Simulation summary

| crystal | space group | functional | remark | result |
|---|---|---|---|---|
| Ce2SeF4 | R-3m | HSE | - | computed smallest direct band-gap energy Eg,dir 3.93 eV |
| NbReSi | P-62m | r²SCAN | - | DOS at EF 0.70 per eV per atom |
| monoclinic Bi2LiO6Pt | P2_1/c | r²SCAN | - | plasma frequency 1.39 eV; root-mean-square Fermi velocity 1.47 ×10⁵ m/s; bulk resistivity × electron mean free path 40.8 ×10⁻¹⁶ Ω m²; minimum plasma energy ħω_p 1.13 eV; maximum plasma energy ħω_p 1.64 eV; product of resistivity and electron mean free path along the most favourable axis 32.0 ×10⁻¹⁶ Ω m² |
| LaAu2Al | Pnma | r²SCAN | - | zz component of the La electric-field-gradient tensor in its principal axis system -6.79 ×10²¹ V/m²; asymmetry parameter η of the La EFG tensor 0.19; magnitude of e²qQ/h at the La site 33.8 MHz; highest pure quadrupole resonance frequency of lanthanum 7.22 MHz; zz component of the Al electric-field-gradient tensor in its principal axis system 0.72 ×10²¹ V/m²; asymmetry parameter η of the Al EFG tensor 0.58 |
| imiterite (Ag2HgS2) | P2_1/c | r²SCAN | - | average Bader charge of Ag 0.41 e; average Bader charge of Hg 0.50 e; average Bader charge of S -0.66 e |
| rhombohedral Ag6InZn | R-3 | r²SCAN | - | Ag–Ag nearest-neighbor distance 2.63 Å; NN Ag–Zn separation 2.77 Å; NN Ag–In separation 2.91 Å |
| KSrCuH4 | P21/m | r²SCAN | - | density of states effective mass for electrons 1.7 mₑ; effective DOS Nc (T = 300 K) 5.5e+19 per cm³; energy separation to the next conduction band 0.15 eV; hole effective mass 6.2 mₑ; hole DOS mass mdh 11 mₑ; effective valence band density of states (300 K) 8.9e+20 per cm³ |
| orthorhombic O4TiV | Pmn2_1 | r2SCAN+U shifted to the HSE06 gap | - | computed absorption onset energy minus bandgap 0.33 eV; photon energy at which the direct absorption coefficient reaches 10 μm⁻¹ 2.85 eV; optical absorption coefficient for vertical transitions at a wavelength of 589 nm 0.00 per μm; limiting efficiency of a 0.5-micrometre-thick solar cell based on the direct absorption spectrum 5.9 % |
| rhombohedral B2NaO6RaSc | R-3 | r²SCAN | - | average Bader charge of Na 0.89 e; average Bader charge of Ra 1.67 e; average Bader charge of Sc 2.16 e; average Bader charge of B 2.40 e; average Bader charge of O -1.59 e |
| tetragonal ErRu2Si2 | I4/mmm | r²SCAN | - | mean imaginary part of the interband dielectric function from 800 to 2500 nm 23 |
| rhombohedral F8K3NiTl3 | R-3m | r2SCAN+U | - | density of states effective mass for electrons 2.2 mₑ; effective DOS Nc (T = 300 K) 8e+19 per cm³; energy separation to the next conduction band of the same spin 0.68 eV; ΔE from CBM to opposite-spin CBM 0.09 eV; hole effective mass 5.1 mₑ; hole DOS mass mdh 5.7 mₑ |
| hexagonal AsMoNi | P-62m | r²SCAN | - | C11 334 GPa; C12 180 GPa; C13 170 GPa; C33 310 GPa; C44 90.6 GPa |
| monoclinic C8H12HgN2S2 | C2/c | r2SCAN+rVV10 | - | C44 5.6 GPa; C55 11.5 GPa; C66 9.6 GPa; C15 1.1 GPa; C25 0.8 GPa; C35 -1.5 GPa |
| double perovskite IrMgNd2O6 | - | r²SCAN | - | density of states effective mass for electrons 9.2 mₑ; effective DOS Nc (T = 300 K) 7e+20 per cm³; energy separation to the next conduction band of the same spin 0.00 eV; hole effective mass 5.5 mₑ; hole DOS mass mdh 11 mₑ; effective valence band density of states (300 K) 9.1e+20 per cm³ |
| telluronevskite (Bi3Se2Te) | - | r2SCAN+rVV10 | - | L* value 82; redness (a*) -2; b* -4; CIELAB chroma 5 |
| hexagonal B4ScTa | P6/mmm | r²SCAN | - | reflectance (λ = 450 nm) 51 %; reflectance (λ = 550 nm) 53 %; reflectance (λ = 633 nm) 55 %; reflectance (λ = 650 nm) 55 % |
| monoclinic Cu2HfS3 | P2_1/m | HSE | - | computed bandgap energy 1.49 eV |
| tetragonal GaNbSb | P4/nmm | r²SCAN | - | per-atom electron population of the occupied Nb(4d) states 4.4; barycentre of the filled part of the Nb 4d band referenced to the Fermi energy -1.95 eV; per-atom electron population of the occupied Ga(4s) states 1.0; barycentre of the filled part of the Ga 4s band referenced to the Fermi energy -6.16 eV; per-atom electron population of the occupied Ga(4p) states 2.1; barycentre of the filled part of the Ga 4p band referenced to the Fermi energy -2.87 eV |
| cubic Al4Sr3Zn4 | I-43m | r²SCAN | - | average Bader charge of Sr 1.31 e; average Bader charge of Zn -1.50 e; average Bader charge of Al 0.52 e |
| monoclinic Ca2MoO6Zr | P2_1/c | r2SCAN+U | - | separation of the two highest valence bands in the VBM spin channel 0.00 eV |
| triclinic cupric tungstate | P-1 | r²SCAN | - | B/G 2.10; longitudinal sound velocity 4.40 km s⁻¹; shear sound velocity 2.38 km s⁻¹; average sound speed v_avg 2.65 km s⁻¹; ΘD 343 K; κph,min 0.96 W/(m·K) |
| tetragonal BFe5Si2 | I4/mcm | r²SCAN | - | Bader volume averaged over Fe sites 10.3 Å3; Bader volume averaged over Si sites 12.1 Å3; Bader volume averaged over B sites 8.4 Å3 |
| DyAg(C2O4)(SO4)·H2O | C2/m | r2SCAN+rVV10 shifted to the HSE06 gap | 4f levels left out | photon energy at which the direct absorption coefficient reaches 1 μm⁻¹ 4.66 eV; computed absorption onset energy minus bandgap 0.03 eV; photon energy at which the direct absorption coefficient reaches 10 μm⁻¹ 4.84 eV; optical absorption coefficient for vertical transitions at a wavelength of 589 nm 0.00 per μm; limiting efficiency of a 0.5-micrometre-thick solar cell based on the direct absorption spectrum 0.0 % |
| orthorhombic CoNbO8Sr4 | Cmmm | HSE | - | computed bandgap energy 3.64 eV |